Calculated properties

| Crystal | Space group | Method | Conduction-band effective mass [m₀] |
|---|---|---|---|
| orthorhombic gallium aluminum sulfide GaAlS3 | Pnma | rev-vdW-DF2 | 0.56 |